compound  symmetry  method  remark  result
C16H10N2OS  P-1  r²SCAN+rVV10  -  density-of-states mass of conduction electrons 12 m₀; CB effective density of states at room temperature 1.1e+21 cm^-3; gap to the next-higher conduction band 0.08 eV; effective mass (holes) 14 m₀; hole density-of-states effective mass 8.7 m₀; effective DOS N_v (T = 300 K) 6.4e+20 cm^-3
Ca2SbZn  Amm2  r²SCAN+rVV10  -  second-order elastic constant C44 24.1 GPa; second-order elastic constant C55 35.4 GPa; second-order elastic constant C66 42.5 GPa
IrLa3  Pnma  r²SCAN  elastically unstable  second-order elastic constant C44 -3.0 GPa; second-order elastic constant C55 18.9 GPa; second-order elastic constant C66 18.1 GPa
CaCl9Cs3Hg2  P-3m1  r²SCAN+rVV10  -  ab-plane effective electron mass 0.27 m₀; electron effective mass along [001] 0.42 m₀
Be26LaU  F432  r²SCAN  -  unscreened free-electron (Drude) plasma energy 3.18 eV; lowest plasmon energy ħω_pl 16.21 eV; solar absorptance of an opaque sample 45 %; luminous transmittance T_lum for a 10 nm thin film 29 %; mean ε2 over 800–2500 nm (interband only, no Drude term) 30
AlCMnV  P-3m1  r²SCAN  -  mean ε2 over 800–2500 nm (interband only, no Drude term) 26
CsH2PdRb  R3m  r²SCAN+rVV10  -  ΔE_f -0.27 eV atom⁻¹
Mg3ZrAu2  Pmc21  r²SCAN  -  real dielectric function ε_1(633 nm) -8.8; optical dielectric constant (imaginary part, 633 nm) 21
F2Rb  I4/mmm  r²SCAN with spin–orbit coupling  -  magnetocrystalline anisotropy coefficient 0.042 MJ/m³; MAE 0.0077 meV per magnetic atom
Ba6NiSr8  R-3  r²SCAN  -  ΔE_f 0.00 eV atom⁻¹
C8H7ClN2  C2/c  r²SCAN+rVV10 shifted to the HSE06 gap  -  long-wavelength refractive index 1.77; high-frequency dielectric constant 3.13; refractive index at 589 nm 1.81; long-wavelength birefringence 0.335; Δn at 589 nm 0.382; Abbe no. 23
Sn4SrTe5  Immm  r²SCAN with spin–orbit coupling  -  valence-band spin splitting 0.00 meV; spin-splitting coefficient α_VB 0.00 eV Å; spin splitting of the conduction band 0.00 meV; spin-splitting parameter α of the conduction band 0.00 eV Å